{"compound": "silicon oxycarbide (amorphous, 9 at% C, 0 at% H, model formula Si42C10O64)", "system": "reaction Si-O + H2S → Si-SH + H-O of one molecule with one Si-O bond, one representative site, d(Si–O) = 1.66 Å, ∠Si–O–Si = 129°, attacked Si bound to 3 O + 1 C, leaving O to 2 Si", "method": "r2SCAN on r2SCAN+rVV10 geometries", "remark": "not checked against measurements; the glass is a bond-switching model", "pre-reactive complex energy relative to the separated reactants (free molecule and empty glass) [eV]": -0.11}
{"compound": "a-HfAl2O5", "system": "reaction Al-O + H2 → Al-H + H-O of one molecule with one Al-O bond, for cleavage of one typical 1.79 Å bond between the Al under attack (bound to 4 O) and the departing O (bound to 2 Al and 2 Hf, at 107°, 109° and 110° to that bond)", "method": "PBE0-D3(BJ) on r2SCAN+rVV10 geometries", "remark": "not checked against measurements; a learned potential made the glass; other bonds change too; the search is unsure in glasses with a metal", "pre-reactive complex energy relative to the separated reactants (free molecule and empty glass) [eV]": 1.52}
{"compound": "amorphous hydrogenated silicon with 10 at.% hydrogen content (simulated as H12Si108)", "system": "reaction Si-H + HCl → Si-Cl + H2 of one molecule with one Si-H bond, at a 1.5 Å bond chosen as representative, where the Si under attack has one H neighbor at 1.50 Å and three Si at 2.33, 2.35 and 2.48 Å, and the leaving H is bound to 1 Si", "method": "r2SCAN+rVV10", "remark": "not checked against measurements; a learned potential made the glass; some cells of the glass have a lower form", "pre-reactive complex energy relative to the separated reactants (free molecule and empty glass) [eV]": 0.78}
{"compound": "a-TeO2", "system": "reaction Te-O + NH3 → Te-NH2 + H-O of one molecule with one Te-O bond, at one 1.84 Å bond picked for a low transition state, with the attacked Te bonded to 4 O, and the leaving O to 1 Te", "method": "PBE0-D3(BJ) on r2SCAN+rVV10 geometries", "remark": "not checked against measurements; a learned potential made the glass", "pre-reactive complex energy relative to the separated reactants (free molecule and empty glass) [eV]": 0.00}
{"compound": "a-SiC:H (42 at.% H, Si40C44H60)", "system": "reaction Si-CH3 + H2S → Si-SH + CH4 of one molecule with one Si-CH3 bond, one representative site: d(Si–C) = 1.89 Å, attacked Si neighbors 4 C, leaving C neighbors 3 H + 1 Si, ∠Si–C–X = 111°, 111°, 112° from this bond", "method": "r2SCAN on r2SCAN+rVV10 geometries", "remark": "not checked against measurements; the glass is a bond-switching model", "pre-reactive complex energy relative to the separated reactants (free molecule and empty glass) [eV]": 1.19}
{"compound": "BPSG (Si28B6P4O75 model, Si:B:P = 14:3:2)", "system": "reaction B-O + H2S → B-SH + H-O of one molecule with one B-O bond, one scissile bond (1.37 Å, chosen for a low TS), attacked B center bound to 3 O, leaving-group O to 1 B and 1 Si at 118° to the scissile bond", "method": "PBE0-D3(BJ) on r2SCAN+rVV10 geometries", "remark": "not checked against measurements; the glass is a bond-switching model", "pre-reactive complex energy relative to the separated reactants (free molecule and empty glass) [eV]": -0.50}
{"compound": "a-Zr2Al2O7", "system": "reaction Al-O + H2 → Al-H + H-O of one molecule with one Al-O bond, for one 1.86 Å Al–O bond chosen for a low-energy transition state, attacked Al bonded to 5 O, leaving O bonded to 2 Al and 2 Zr at 90°, 132° and 140° to that bond", "method": "rev-vdW-DF2 on r2SCAN+rVV10 geometries", "remark": "not checked against measurements; a learned potential made the glass; the search is unsure in glasses with a metal", "pre-reactive complex energy relative to the separated reactants (free molecule and empty glass) [eV]": 1.02}
{"compound": "amorphous SiOCN containing 11 atomic percent hydrogen (modeled as Si40O40N18C10H14)", "system": "reaction Si-C + H2S → Si-SH + H-C of one molecule with one Si-C bond, reacting bond 1.98 Å, picked for a low TS and a low product, attacked Si CN = 2 O + 1 N + 1 C, leaving C CN = 2 H + 2 Si, angles to the bond 97°/109°/140°", "method": "PBE0-D3(BJ) on r2SCAN+rVV10 geometries", "remark": "not checked against measurements; the glass is a bond-switching model; includes a lasting rearrangement of the glass", "pre-reactive complex energy relative to the separated reactants (free molecule and empty glass) [eV]": 0.06}
{"compound": "amorphous Y2O3", "system": "reaction Y-O + NH3 → Y-NH2 + H-O of one molecule with one Y-O bond, at one 2.12 Å bond picked for a low transition state, with the attacked Y bonded to 5 O, and the leaving O to 4 Y at angles of 96°, 98° and 160° to the bond", "method": "PBE0-D3(BJ) on r2SCAN+rVV10 geometries", "remark": "not checked against measurements; a learned potential made the glass; other bonds change too; the search is unsure in glasses with a metal", "pre-reactive complex energy relative to the separated reactants (free molecule and empty glass) [eV]": -0.20}
{"compound": "amorphous SiCN:H dielectric whose H atomic fraction is 21% (represented by Si46N32C26H28)", "system": "reaction Si-C + H2 → Si-H + H-C of one molecule with one Si-C bond, representative scissile bond of 1.9 Å, attacked Si center bearing 3 N and 1 C, departing C bearing 1 H and 3 Si, angled 87°, 123° and 136° from that bond", "method": "r2SCAN on r2SCAN+rVV10 geometries", "remark": "not checked against measurements; the glass is a bond-switching model; this glass's gap and easiest reactions may be those of defects", "pre-reactive complex energy relative to the separated reactants (free molecule and empty glass) [eV]": 0.24}
{"compound": "amorphous SiO2 with one OH group to six Si (modelled as Si36O75H6)", "system": "reaction Si-OH + HBr → Si-Br + H2O of one molecule with one Si-OH bond, at one 1.61 Å bond picked as typical, with the attacked Si bonded to 4 O, and the leaving O to 1 H and 1 Si at an angle of 121° to the bond", "method": "r2SCAN on r2SCAN+rVV10 geometries", "remark": "not checked against measurements; the glass is a bond-switching model; includes a lasting rearrangement of the glass", "pre-reactive complex energy relative to the separated reactants (free molecule and empty glass) [eV]": -0.12}
{"compound": "a-GeSe2", "system": "reaction Se-Se + CH3OH → Se-OCH3 + H-Se of one molecule with one Se-Se bond, at one 2.38 Å bond picked for a low transition state, with the attacked Se bonded to 1 Ge and 1 Se, and the leaving Se to 1 Ge and 1 Se at an angle of 96° to the bond", "method": "r2SCAN on r2SCAN+rVV10 geometries", "remark": "not checked against measurements; a learned potential made the glass; counted from a lower form of the glass", "pre-reactive complex energy relative to the separated reactants (free molecule and empty glass) [eV]": -0.33}
{"compound": "amorphous GeO2", "system": "reaction Ge-O + HBr → Ge-Br + H-O of one molecule with one Ge-O bond, at one 1.75 Å bond picked for a low transition state, with the attacked Ge bonded to 4 O, and the leaving O to 2 Ge at an angle of 127° to the bond", "method": "PBE0-D3(BJ) on r2SCAN+rVV10 geometries", "remark": "not checked against measurements; a learned potential made the glass", "pre-reactive complex energy relative to the separated reactants (free molecule and empty glass) [eV]": -0.51}
{"compound": "normal-density amorphous SiO2 generated by bond switching", "system": "reaction Si-O + HCl → Si-Cl + H-O of one molecule with one Si-O bond, a single typical 1.61 Å bond between the attacked Si (bound to 4 O) and the leaving O (bound to 2 Si, bond angle 146°)", "method": "rev-vdW-DF2 on r2SCAN+rVV10 geometries", "remark": "not checked against measurements; the glass is a bond-switching model", "pre-reactive complex energy relative to the separated reactants (free molecule and empty glass) [eV]": 0.81}
{"compound": "amorphous La2Si2O7", "system": "reaction Si-O + H2 → Si-H + H-O of one molecule with one Si-O bond, at one 1.59 Å bond picked for a low transition state, with the attacked Si bonded to 4 O, and the leaving O to 1 Si and 2 La at angles of 94° and 114° to the bond", "method": "r2SCAN on r2SCAN+rVV10 geometries", "remark": "not checked against measurements; a learned potential made the glass; the search is unsure in glasses with a metal", "pre-reactive complex energy relative to the separated reactants (free molecule and empty glass) [eV]": 0.03}
{"compound": "amorphous Ta3N5", "system": "reaction Ta-N + H2 → Ta-H + H-N of one molecule with one Ta-N bond, at one 2.2 Å bond picked for a low transition state and for a low product, with the attacked Ta bonded to 6 N, and the leaving N to 3 Ta at angles of 94° and 172° to the bond", "method": "rev-vdW-DF2 on r2SCAN+rVV10 geometries", "remark": "not checked against measurements; a learned potential made the glass; the search is unsure in glasses with a metal", "pre-reactive complex energy relative to the separated reactants (free molecule and empty glass) [eV]": 0.57}
{"compound": "amorphous InGaZnO4", "system": "reaction In-O + NH3 → In-NH2 + H-O of one molecule with one In-O bond, at one 2.13 Å bond picked as typical, with the attacked In bonded to 5 O, and the leaving O to 1 Ga, 2 Zn and 1 In at angles of 110°, 114° and 116° to the bond", "method": "PBE0-D3(BJ) on r2SCAN+rVV10 geometries", "remark": "not checked against measurements; a learned potential made the glass; other bonds change too; the search is unsure in glasses with a metal", "pre-reactive complex energy relative to the separated reactants (free molecule and empty glass) [eV]": 0.08}
{"compound": "porous methylated silica glass (SiCOH) containing two CH3 groups per three Si (modeled by Si27C18O45H54)", "system": "reaction Si-CH3 + CH3OH → Si-OCH3 + CH4 of one molecule with one Si-CH3 bond, representative scissile bond of 1.84 Å, attacked Si center bearing 3 O and 1 C, departing C bearing 3 H and 1 Si, angled 109°, 111° and 112° from that bond", "method": "r2SCAN+rVV10", "remark": "not checked against measurements; the glass is a bond-switching model", "pre-reactive complex energy relative to the separated reactants (free molecule and empty glass) [eV]": -0.52}
{"compound": "carbon-bridged OSG (SiCOH) with bridging CH2:O = 1:3 (model Si32C16O48H32)", "system": "reaction Si-C + CH3OH → Si-OCH3 + H-C of one molecule with one Si-C bond, one bond selected for low ETS, r = 1.86 Å, θ(Si–C–X) = 108°/111°/114°, nearest neighbors of attacked Si: 3 O and 1 C, of leaving C: 2 H and 2 Si", "method": "rev-vdW-DF2 on r2SCAN+rVV10 geometries", "remark": "not checked against measurements; the glass is a bond-switching model", "pre-reactive complex energy relative to the separated reactants (free molecule and empty glass) [eV]": -0.39}
{"compound": "organosilicate glass (SiCOH) with one methyl group to each Si (modelled as Si22C22O33H66)", "system": "reaction Si-CH3 + CH3OH → Si-OCH3 + CH4 of one molecule with one Si-CH3 bond, at one 1.84 Å bond picked for a low transition state, with the attacked Si bonded to 3 O and 1 C, and the leaving C to 3 H and 1 Si at angles of 111°, 111° and 112° to the bond", "method": "r2SCAN on r2SCAN+rVV10 geometries", "remark": "not checked against measurements; the glass is a bond-switching model", "pre-reactive complex energy relative to the separated reactants (free molecule and empty glass) [eV]": -0.28}
{"compound": "a-GeS2", "system": "reaction S-S + H2O → S-OH + H-S of one molecule with one S-S bond, at a single 2.06 Å bond chosen to give a low transition state, with the attacked S bonded to 1 S and 1 Ge and the departing S bonded to 1 S and 1 Ge at 106° to the bond", "method": "rev-vdW-DF2 on r2SCAN+rVV10 geometries", "remark": "not checked against measurements; a learned potential made the glass", "pre-reactive complex energy relative to the separated reactants (free molecule and empty glass) [eV]": -0.19}
{"compound": "amorphous Si2N2O", "system": "reaction Si-N + CH3OH → Si-OCH3 + H-N of one molecule with one Si-N bond, at one 1.75 Å bond picked as typical, with the attacked Si bonded to 1 O and 3 N, and the leaving N to 3 Si at angles of 87° and 134° to the bond", "method": "PBE0-D3(BJ) on r2SCAN+rVV10 geometries", "remark": "not checked against measurements; a learned potential made the glass; other bonds change too", "pre-reactive complex energy relative to the separated reactants (free molecule and empty glass) [eV]": -0.65}
{"compound": "a-TiO2", "system": "reaction Ti-O + CH3OH → Ti-OCH3 + H-O of one molecule with one Ti-O bond, scission of a representative 1.95 Å bond, with 6 O around the attacked titanium and 3 Ti around the leaving oxygen, whose other bonds lie 107° and 135° from it", "method": "r2SCAN on r2SCAN+rVV10 geometries", "remark": "not checked against measurements; a learned potential made the glass; other bonds change too; the search is unsure in glasses with a metal", "pre-reactive complex energy relative to the separated reactants (free molecule and empty glass) [eV]": 3.31}
{"compound": "a-Hf2Si2O5N2", "system": "reaction Si-O + HBr → Si-Br + H-O of one molecule with one Si-O bond, at one 1.6 Å bond picked for a low transition state and for a low product, with the attacked Si bonded to 3 O and 1 N, and the leaving O to 1 Si and 1 Hf at an angle of 137° to the bond", "method": "r2SCAN+rVV10", "remark": "not checked against measurements; a learned potential made the glass; other bonds change too; the search is unsure in glasses with a metal", "pre-reactive complex energy relative to the separated reactants (free molecule and empty glass) [eV]": 0.41}
{"compound": "a-ZnSnO3", "system": "reaction Zn-O + H2 → Zn-H + H-O of one molecule with one Zn-O bond, one representative site: d(Zn–O) = 2.06 Å, attacked Zn neighbors 5 O, leaving O neighbors 2 Sn + 2 Zn, ∠Zn–O–X = 104°, 109°, 110° from this bond", "method": "PBE0-D3(BJ) on r2SCAN+rVV10 geometries", "remark": "not checked against measurements; a learned potential made the glass; the search is unsure in glasses with a metal", "pre-reactive complex energy relative to the separated reactants (free molecule and empty glass) [eV]": 0.73}
{"compound": "a-LaAlO3", "system": "reaction Al-O + NH3 → Al-NH2 + H-O of one molecule with one Al-O bond, for cleavage of one typical 1.81 Å bond between the Al under attack (bound to 4 O) and the departing O (bound to 2 Al and 2 La, at 94°, 97° and 158° to that bond)", "method": "PBE0-D3(BJ) on r2SCAN+rVV10 geometries", "remark": "not checked against measurements; a learned potential made the glass; other bonds change too; the search is unsure in glasses with a metal", "pre-reactive complex energy relative to the separated reactants (free molecule and empty glass) [eV]": 0.28}
{"compound": "a-SnO2", "system": "reaction Sn-O + CH3OH → Sn-OCH3 + H-O of one molecule with one Sn-O bond, one site chosen for a low-lying TS, d(Sn–O) = 1.92 Å, ∠Sn–O–Sn = 140°, 6 O on the attacked Sn, 2 Sn on the leaving O", "method": "r2SCAN+rVV10", "remark": "not checked against measurements; a learned potential made the glass; other bonds change too; the search is unsure in glasses with a metal", "pre-reactive complex energy relative to the separated reactants (free molecule and empty glass) [eV]": 0.44}
{"compound": "a-Nb2O5", "system": "reaction Nb-O + HBr → Nb-Br + H-O of one molecule with one Nb-O bond, a single typical 1.94 Å bond between the attacked Nb (bound to 7 O) and the leaving O (bound to 2 Nb, bond angle 166°)", "method": "rev-vdW-DF2 on r2SCAN+rVV10 geometries", "remark": "not checked against measurements; a learned potential made the glass; the search is unsure in glasses with a metal", "pre-reactive complex energy relative to the separated reactants (free molecule and empty glass) [eV]": 0.91}
{"compound": "amorphous GeSe", "system": "reaction Ge-Ge + CH3OH → Ge-OCH3 + H-Ge of one molecule with one Ge-Ge bond, at one 2.52 Å bond picked for a low transition state and for a low product, with the attacked Ge bonded to 3 Se and 1 Ge, and the leaving Ge to 2 Se and 2 Ge at angles of 96°, 102° and 140° to the bond", "method": "r2SCAN on r2SCAN+rVV10 geometries", "remark": "not checked against measurements; a learned potential made the glass", "pre-reactive complex energy relative to the separated reactants (free molecule and empty glass) [eV]": 0.37}
{"compound": "a-Ta2O5", "system": "reaction Ta-O + HBr → Ta-Br + H-O of one molecule with one Ta-O bond, one bond selected for low TS and product energies, r = 1.9 Å, CN(attacked Ta) = 5 O, CN(leaving O) = 2 Ta, angle at the leaving atom 147°", "method": "r2SCAN+rVV10", "remark": "not checked against measurements; a learned potential made the glass; the search is unsure in glasses with a metal", "pre-reactive complex energy relative to the separated reactants (free molecule and empty glass) [eV]": 0.37}
{"compound": "a-SiOₓ (x = 1.75, Si40O70 model)", "system": "reaction Si-O + HCl → Si-Cl + H-O of one molecule with one Si-O bond, single 1.65 Å Si-O bond singled out for a low TS, attacked Si center bearing 3 O and 1 Si, outgoing O attached to 2 Si with its other bond 135° from the one that breaks", "method": "rev-vdW-DF2 on r2SCAN+rVV10 geometries", "remark": "not checked against measurements; the glass is a bond-switching model", "pre-reactive complex energy relative to the separated reactants (free molecule and empty glass) [eV]": -0.23}
{"compound": "a-WO3", "system": "reaction W-O + NH3 → W-NH2 + H-O of one molecule with one W-O bond, one site chosen for a low-lying TS, d(W–O) = 1.94 Å, ∠W–O–W = 105°, 5 O on the attacked W, 2 W on the leaving O", "method": "r2SCAN on r2SCAN+rVV10 geometries", "remark": "not checked against measurements; a learned potential made the glass; other bonds change too; its cells are open ones, with large voids; the search is unsure in glasses with a metal; counted from a lower form of the glass", "pre-reactive complex energy relative to the separated reactants (free molecule and empty glass) [eV]": -1.62}